Computed values

crystal, symmetry, case, theory, remark, result
clean GaAs(001)-β2(2×4), -, "reaction In(CH3)3(g) → In(CH3)2* + CH3* (dissociative adsorption) at the two atoms of one dimer (bare As and bare As), the dimer is a top one, 2.55 nm² cell", transition-state theory on r2SCAN+rVV10, this method missed its lab check on barriers, "lg(r/s⁻¹) per free surface site, gas → TS, 1 Torr, 400 °C -3.2; lg(r/s⁻¹) per free surface site, gas → TS, 1 Torr, 550 °C -2.4; lg(r/s⁻¹) per free surface site, gas → TS, 1 Torr, 700 °C -1.9; log k (base 10, s⁻¹) referenced to the adsorbed state, T = 400 °C 4.2; log k (base 10, s⁻¹) referenced to the adsorbed state, T = 550 °C 5.8; log k (base 10, s⁻¹) referenced to the adsorbed state, T = 700 °C 6.9"
gaseous butylamine (BuNH2), -, "C atom (bonded to 2 H, N and C), single molecule in vacuum", RPBE ΔSCF on r2SCAN+rVV10 geometries, -, C 1s core-electron binding energy (CEBE) relative to vacuum after calibration to a single measured line 291.20 eV; ΔBE(C 1s) vs. gas-phase CH4 (reference C bonded to 4 H) 0.36 eV
"amorphous SiO2 of ordinary density, built by bond switching", -, "one H2 molecule, at one cell's lowest site, centred 2.83 Å from the nearest atom of the undisturbed glass, closest contact H to O 2.53 Å, at rest", r2SCAN+rVV10, the glass is a bond-switching model, atoms-in-molecules (AIM) net molecular charge 0.01 e; molecular bond length 0.746 Å; maximum atomic displacement of the glass 0.05 Å; glass strain energy 0.00 eV
W((CH3)3CN)/W(110), -, -, RPBE//rev-vdW-DF2, the same calculation in rev-vdW-DF2 missed its lab check; a bond is so stretched that an adsorbate may be little more than its pieces; a ligand is bound by another atom than usual, formation energy w.r.t. W(s) + CH4(g) + NH3(g) + H2(g) 3.91 eV
Si(100)-(2×1) passivated with one F per dimer atom (two per dimer), -, "etch step (*Ge)SiF3 → *GeF + SiF2(g) (SiF2 leaving; once the site has reacted with 2 F2; Ge in place of three of the site's Si neighbours), simulation cell with a 1.18 nm² cross-section parallel to the surface", r2SCAN+rVV10, the saddle may be that of another motion, ZPE correction to E_a -0.08 eV
"tetragonal (P42/nmc) ZrO2 with Y on 12.5% of the cation sites, Ce on 6.25% of the cation sites and compensating vacancies on 3.12% of the O sites", -, "stress-free, one quasi-random Zr26Y4Ce2O62 cell", r²SCAN, "the same calculation in r2SCAN+rVV10 missed its lab check; the tetragonal cell is distorted, and is tetragonal only on average", "direction-averaged clamped-strain static permittivity 37.3; smallest principal static relative permittivity, strain-clamped 26.7; intermediate principal clamped static permittivity ε^S 35.3; highest principal static relative permittivity at constant strain 50.0"
the gas-phase dissociative electron attachment e⁻ + AlH2(NMe3) → AlH(NMe3) + H⁻, -, -, B2GP-PLYP-D3(BJ)//ωB97X-D3(BJ), not checked against measurements, thermodynamic threshold (T = 0 K) 2.00 eV
Al2 Y1, No. 227, 0.2 atomic percent excess yttrium, r2SCAN + dilute-defect thermodynamics, this method missed its lab check on diffusion in compounds, "E_a,eff(V_Al, 300 °C), formation plus migration 1.98 eV; E_a,eff(V_Y, 300 °C), formation plus migration 3.74 eV; effective activation energy for diffusion via the Al antisite-vacancy pair at 300 °C (formation + migration) 8.60 eV; effective activation energy for diffusion via the Y antisite-vacancy pair at 300 °C (formation + migration) 2.04 eV; effective activation energy for divacancy-mediated diffusion at 300 °C (formation + migration) 4.77 eV; total effective activation energy Q for diffusion by Al_i at 300 °C, sum of interstitial formation and migration terms 4.83 eV"
interstitial H in amorphous Ga-Zn-O with an Ga/Zn atomic ratio of 1/2, -, "E_F = E_CBM, μ = ½E(H2)", HSE06 (relaxed in HSE06), "a learned potential made the glass; not checked against measurements; some of its traps are shallow in r2SCAN, and may ionise in a larger cell", "std. dev. of formation energy over sites, q = -1 0.25 eV"
Ir(111) (clean surface), -, "surface Ir atom (bonded to 9 Ir, and to Cl of the adsorbate; level with the adsorbate-free surface's top heavy atom; one of 4 alike) beside reacted GaCl3 (split into Cl2Ga (on Ir) and Cl (on Ir)), adsorption density 0.98 nm⁻²", r2SCAN+rVV10, other products may be lower, shortest Ir–Ir bond 2.63 Å; upper end of the Ir–Ir bond-length range 2.80 Å; interatomic distance of the Ir-Cl bond (substrate to adsorbate) 2.49 Å
Ir1 Lu1 Sn1, No. 189, r2SCAN-optimized geometry, PBEsol + Boltzmann transport with a constant mean free path, the same calculation in r2SCAN missed its lab check; a component's sign depends on the scattering that is assumed; so anisotropic that a polycrystal's value can lie far from the mean, "low-field ordinary Hall constant at 295 K for a field applied along the a direction (positive if hole-like) -0.771 ×10⁻¹⁰ m³/C; normal Hall coefficient at 295 K in a weak magnetic field parallel to c (negative for n-type conduction) 15.1 ×10⁻¹⁰ m³/C; ordinary ⟨R_H⟩ (295 K, B → 0, orientation average) 4.50 ×10⁻¹⁰ m³/C"
the reaction SiCl* → Cl* + Si* on Si-terminated CoSi2(111), -, -, harmonic transition-state theory on rev-vdW-DF2, this method missed its lab check on barriers, "log10 of the forward rate constant in s⁻¹ at 200 °C 6.3; log10 of the forward rate constant in s⁻¹ at 300 °C 7.5; log10 of the forward rate constant in s⁻¹ at 400 °C 8.3; log10(k_rev/s⁻¹) at 300 °C, per site at unit coverages 9.4"
initially bare monoclinic ZrO2 (-111) surface at a HF coverage of 6.8 nm⁻², -, simulation cell with a 1.33 nm² cross-section parallel to the surface, rev-vdW-DF2//r2SCAN+rVV10, "a rebuilt layer, which a real surface needn't reach", "change in vacuum level on surface modification, aligned to the potential in the slab interior 0.49 eV"
the reaction cyclo[C(CHCH2)CHCHCHCH]* + O* → cyclo[C(CHCH)CHCHCHCH]* + OH* on Mo(110), -, -, harmonic transition-state theory on RPBE//rev-vdW-DF2, -, "log10 of the forward rate constant in site⁻¹ s⁻¹ at 200 °C and unit coverages -0.7; log10 of the forward rate constant in site⁻¹ s⁻¹ at 300 °C and unit coverages 1.7; log10 of the forward rate constant in site⁻¹ s⁻¹ at 400 °C and unit coverages 3.3; log10(k_rev/s⁻¹) at 300 °C, per site at unit coverages 8.1"
clean surface of amorphous HfO2, -, "ligand transfer O* + COF2 → O-COF* + F*, which hands F to a top Hf atom (originally bonded to 5 O), simulation cell with a 1.19 nm² cross-section parallel to the surface", ωB97M-V//r2SCAN+rVV10, not checked against measurements; one patch of a glass that a learned potential made, E_a from the adsorbed state 0.04 eV; transition-state energy vs. reactants at infinite separation -2.20 eV; reverse activation energy 1.11 eV
bare Ru(0001) slab, -, "bis(ethylcyclopentadienyl)ruthenium adsorbed on a full inhibitor layer of pivalic acid (bound by tBuCOOH → C5H9O2* + ½ H2; 3.8 per nm²), less one molecule per cell,, 1.57 nm² supercell, gas pressure 10 Pa", transition-state theory on r2SCAN+rVV10, "not checked against measurements; the inhibitors move aside, over an unknown barrier; with estimated vibrations", "log10(equilibrium coverage) of the molecularly adsorbed species at 250 °C, as a fraction of sites and with reactions neglected -8.9"
monoclinic HfO2(010) sandwiched between TiN(001) electrodes with an excess of 3.7 O atoms/nm², -, Hf atom (bonded to 6 O at 1.98 to 2.29 Å; bonded to the added O; 3.0 Å into the monoclinic HfO2(010) from the electrode's outer plane) at interstitial O (2.0 Å into the monoclinic HfO2(010) from the electrode's outer plane) in a stack, LAK ΔSCF on r2SCAN geometries, "atoms' shifts narrowly missed their lab check; one small model of the interface; includes a wider rearrangement of the stack; a final state screened by an electron from the metal, up to 1 eV under the poorly screened one; the oxide's binding energies are probably too high", "Hf 4f chemical shift with respect to HfF4 vapour (solid's binding energy from the Fermi level, vapour's from the vacuum level) -8.54 eV"
indium gallium zinc oxide, No. 160, "Y substituting for Zn, orientationally averaged, ordered configuration, +1 charge state, without scattering by free carriers", r2SCAN + T-matrix and Boltzmann transport, "this method missed its lab check on dopants that give free carriers; the defect's scattering is probably a little low; the real, disordered material conducts heat much less well", lattice thermal conductivity at 300 K for a defect concentration of 1 × 10¹⁷ cm⁻³ 24.8 W/m-K; 300 K lattice thermal conductivity at a defect density of 1E18 cm-3 24.7 W/m-K; phonon thermal conductivity at 300 K and a defect density of 1 × 10¹⁹ cm⁻³ 24.0 W/m-K; phononic thermal conductivity at 300 K with 1 × 10²⁰ defects per cubic centimeter 20.3 W/m-K; lattice thermal conductivity at 300 K for a defect concentration of 1 × 10²¹ cm⁻³ 12.0 W/m-K
"loss of one I atom from adsorbed SiHI to the Cu(111) surface, leaving SiH* and I*", -, -, harmonic transition-state theory on r2SCAN+rVV10//rev-vdW-DF2, the same calculation in rev-vdW-DF2 missed its lab check on barriers, "log10 of the forward rate constant in s⁻¹ at 200 °C 12.3; log10 of the forward rate constant in s⁻¹ at 300 °C 12.2; log10 of the forward rate constant in s⁻¹ at 400 °C 12.2; log10(k_rev/s⁻¹) at 300 °C, per site at unit coverages 7.1"
(0001)-oriented α-Al2O3 with its surface hydroxylated to 15.3 bridging OH per nm², -, "C atom (bonded to 3 H and In; one of 3 alike) of intact adsorbed InMe3, adsorption density 0.73 nm⁻²", r2SCAN+rVV10, -, C-H bond distance 1.09 Å; C-In bond distance 2.20 Å; height above the topmost non-hydrogen atom of the adsorbate-free surface 2.9 Å
gas-phase reaction Ru(CO)4(SMe2) → Ru(CO)3(SMe2) + CO, -, -, ωB97M(2)//PBE0-D3(BJ), this method missed its lab check, DH_298 (bond dissociation enthalpy) 122.0 kJ/mol
amorphous phase of In-Ga-Zn-O with 1:3:2 cation stoichiometry, -, "O atom (bonded to 1 Ga and 2 Zn; 2.78 Å from the defect) at an O vacancy holding one H (charge +1; as H on metal; the missing O was bonded to 3 Ga; nearest metals Ga at 1.7 Å, Ga at 2.0 Å, Ga at 2.2 Å, Ga at 3.5 Å and Ga at 3.5 Å)", LAK on r2SCAN geometries, such values missed their lab check; a learned potential made the glass, ¹⁷O NMR quadrupolar coupling parameter C_Q 5.38 MHz
tantalum carbide, No. 225, "Mo substituting for Ta, chemical potentials bounded by the elemental phases or spontaneous vacancy formation, competing compounds not considered", r²SCAN, not checked against measurements, "solution energy of Mo under Ta-rich conditions, relative to bulk Mo 0.77 eV; solution energy of Mo under C-rich conditions, relative to bulk Mo 0.14 eV"
wurtzite GaN, P63mc, "interstitial Ta, in its lowest form at each charge", r²SCAN, the same atoms are lower as another defect; not checked against measurements, "relaxation volume in charge state +3 with the Fermi level at the valence band maximum 24.0 Å^3; trace of the relaxation volume tensor for q = +3, E_F at the CBM 41.1 Å^3; rate of change of the formation energy with equibiaxial tensile strain in (001), charge +3, Fermi level at the top of the valence band -554 meV/%; dE_f/dε for uniaxial stress ∥ [100] (ε > 0 in tension, q = +3, E_F = E_VBM, min. over orientations) -187 meV/%; maximum strain derivative of the defect formation energy over orientations, uniaxial tension along [100], charge state +3, Fermi level at the VBM -187 meV/%"
CHCHCHC adsorbed on the Si-terminated C54 TiSi2(111) surface, -, -, rev-vdW-DF2, the surface itself rearranges, "net adsorbate charge (Bader partitioning of the electron density) -2.52 e; adsorbate-induced work function change, one adsorbate per 1.36 nm² -0.22 eV; highest harmonic wavenumber of the adsorbate 3077 1/cm"
polar o-HfO2 with 25% of the cations replaced by Zr, -, "zero stress, one Hf24Zr8O64 SQS supercell, coherent switching, oxygen moving across the cation planes, Pbcm pathway", GGA-PBEsol, the same calculation in r2SCAN+rVV10 missed its lab check; real films switch at far lower fields, "intrinsic coercive field from the maximum slope of the switching path, forward 17.0 MV/cm; intrinsic coercive field from the maximum slope of the switching path, backward 17.0 MV/cm"
clean TiN(100), -, "reaction W(CO)6 → W(CO)5* + CO* at a full inhibitor layer of butanethiol (bound by BuSH → C4H9S* + ½ H2; 5.6 per nm²), cell footprint 1.78 nm²", rev-vdW-DF2//r2SCAN+rVV10, "not checked against measurements; from a constrained structure, not a true saddle; its electronic state is in doubt; the inhibitors move aside, over an unknown barrier; the reference layer relaxed to a lower form", activation barrier relative to the adsorbed state 5.88 eV
pristine anatase TiO2(101), -, "ordered monolayer of the thiol C6H6S (R-SH → RS* + H*, R = phenyl, H* on a surface anion), grafting density 3.45 molecules/nm², 2 per simulation cell", BEEF-vdW on rev-vdW-DF2 geometries, not checked against measurements, "ΔE_rxn per molecule (vs uncoated surface + gas, negative if favourable) -0.52 eV"
SiO2 on Si3N4, -, Si atom (bonded to 3 O at 1.61 to 1.63 Å and 1 Si at 2.63 Å; 1.5 Å from the defect's centre; 3.4 Å into the amorphous SiO2 from the interface) at an O vacancy (charge 0; 2.7 Å into the amorphous SiO2 from the interface) in a stack, HSE06 ΔSCF, atoms' shifts narrowly missed their lab check; one small model of the interface; the frozen core made Si's shifts 12% too large in test molecules, Si 2p binding energy shift with respect to the same atom without the defect -0.81 eV
gas-phase dissociation ZnCl(iPr-amd)⁺ → Zn(iPr-amd)⁺ + Cl, -, "iPr-amd: N,N'-diisopropylacetamidinato", ωB97M-V//ωB97X-D3(BJ), not checked against measurements, energy of dissociation at 0 K 3.49 eV
Ge–O bond breaking by HF(aq) in the oxide of SiGe modeled as a GeF3-OSiH3 cluster, -, "3 additional explicit H₂O, etchant at 1 mol L⁻¹, associative reaction path", ωB97M-V/C-PCM//B3LYP-D4, "this method missed its lab check; in ωB97M-V/SMD it lies below a neighboring minimum, so is no barrier from that side", "G_rel of the 3rd TS (H transfer, T = 25 °C, zero at separated reactants) -43.0 kJ/mol; Gibbs free energy of the fourth transition state (H transfer) relative to the separated reactants at 25 °C -30.4 kJ/mol"
3C-SiC, F-43m, "Ta on C's site, charge +1, Ta relaxed off the site, no free-carrier scattering, 1e20 defects/cm³", r2SCAN + T-matrix and Boltzmann transport, this method missed its lab check on dopants that give free carriers; the defect's scattering is probably a little low, mean phonon-defect scattering rate at 2 THz (force-constant perturbation only) 0.32 ns⁻¹; mean phonon-defect scattering rate at 3 THz (force-constant perturbation only) 1.9 ns⁻¹; mean phonon-defect scattering rate at 4 THz (force-constant perturbation only) 7.6 ns⁻¹; mean phonon-defect scattering rate at 6 THz (force-constant perturbation only) 130 ns⁻¹; mean phonon-defect scattering rate at 8 THz (force-constant perturbation only) 210 ns⁻¹; mean phonon-defect scattering rate at 12 THz (force-constant perturbation only) 140 ns⁻¹